At the r²SCAN+rVV10 level, the cubic NaF(100)/cubic LiF(100) interface shows a work of separation per unit area of 0.269 J m-2, a closest atomic contact across the interface of 2.03 Å and an interface dipole of -0.381 eV.
According to r²SCAN+rVV10, P2/c InNbO4(110) on Fm-3m LiCl(100), fit 2 has a work of separation per unit area of 0.686 J m-2, a closest atomic contact across the interface of 1.88 Å and an interface dipole of -0.717 eV.
According to r²SCAN+rVV10 with HSE06 band edges, the cubic CdTe(110)/monoclinic V₂O₅(001) interface has a valence band offset (CdTe relative to V₂O₅) of 2.44 eV and a conduction band offset (CdTe relative to V₂O₅) of 0.902 eV.
At the r²SCAN+rVV10 with HSE06 band edges level, Ibam SiSe2(100) on Pnma InSbS3(001) shows a valence band offset (SiSe₂ relative to InSbS₃) of 0.164 eV and a conduction band offset (SiSe₂ relative to InSbS₃) of 0.668 eV.
At the r²SCAN+rVV10 level, Pm-3n Nb3Sn(111) on P-3m1 Ge2Sb2Te5(0001) (remark: this method failed a lab check: work of separation) shows a work of separation per unit area of 2.27 J m-2.
At the r²SCAN level, Lu5Ga3 (space group P63/mcm) (no spin) shows a calculated density of 9.44 g/cm^3, a cohesive energy of the solid of 4.32 eV atom⁻¹ and a D(EF) of 1.092 per eV per atom.
According to r²SCAN+rVV10, the cubic TaN(100)/cubic YH₂(111) interface has a work of separation per unit area of 2.15 J m-2, a closest atomic contact across the interface of 1.93 Å and a Φ(TaN) − Φ(YH₂) of 0.173 eV.
According to r²SCAN+rVV10 with HSE06 band edges, the orthorhombic Cu₂SnTe₃(101)/tetragonal BaO₂(001) contact (remark: this method failed a lab check: a barrier's change between two metals on one substrate) has an n-type barrier height of 2.13 eV and a p-type barrier height of 1.72 eV.
At the r²SCAN+rVV10 level, Fm-3m Li2Te(111) on Imm2 SrSi6N8(010) shows a work of separation per unit area of 0.760 J m-2, a closest atomic contact across the interface of 1.89 Å and an interface dipole of -2.75 eV.
According to r²SCAN+rVV10, the tetragonal In(101)/trigonal NiTe₂(0001) interface has a work of separation per unit area of 0.810 J m-2, a closest atomic contact across the interface of 3.08 Å and a Φ(In) − Φ(NiTe₂) of -0.689 eV.
According to HSE06 with spin–orbit coupling, Si0.125Ge0.875/Si0.25Ge0.75 on Si0.25Ge0.75(001) has a conduction band offset (Si₀.₂₅Ge₀.₇₅ relative to Si₀.₁₂₅Ge₀.₈₇₅) of -0.0576 eV, a valence band offset (Si₀.₁₂₅Ge₀.₈₇₅ relative to Si₀.₂₅Ge₀.₇₅) of 0.126 eV, a computed bandgap of Si₀.₁₂₅Ge₀.₈₇₅ of 0.856 eV and a computed bandgap of Si₀.₂₅Ge₀.₇₅ of 0.925 eV.
At the HSE06 with spin–orbit coupling level, an In₀.₃₁₂₅Al₀.₆₂₅Ga₀.₀₆₂₅P₀.₆₂₅Sb₀.₃₇₅/InP heterostructure, (001) orientation, at the in-plane lattice constant of InP shows a conduction band offset (InP relative to In₀.₃₁₂₅Al₀.₆₂₅Ga₀.₀₆₂₅P₀.₆₂₅Sb₀.₃₇₅) of -0.501 eV, a valence band offset (In₀.₃₁₂₅Al₀.₆₂₅Ga₀.₀₆₂₅P₀.₆₂₅Sb₀.₃₇₅ relative to InP) of 0.366 eV, a computed bandgap of In₀.₃₁₂₅Al₀.₆₂₅Ga₀.₀₆₂₅P₀.₆₂₅Sb₀.₃₇₅ of 1.52 eV and a computed bandgap of InP of 1.38 eV.
According to r²SCAN+rVV10, the trigonal SiTe₂(011̄1)/orthorhombic AlGaN₂(100) [wurtzite (11-20)] interface (remark: this method failed a lab check: work of separation) has a work of separation per unit area of 1.29 J m-2.
At the r²SCAN level, As₂Au (space group C2/c) shows a magnetic moment of 0.00 μB/atom.
According to r²SCAN+rVV10 with HSE06 band edges, the cubic CsCl(100)/tetragonal Ba₄As₂O(001) interface has a valence band offset (CsCl relative to Ba₄As₂O) of -4.87 eV and a conduction band offset (CsCl relative to Ba₄As₂O) of 0.582 eV.
At the HSE06 with r²SCAN's spin-orbit shift level, MoSeTe on Mo0.5W0.5S2 shows a computed bandgap of Mo₀.₅W₀.₅S₂ of 2.05 eV and a computed bandgap of MoSeTe of 1.59 eV.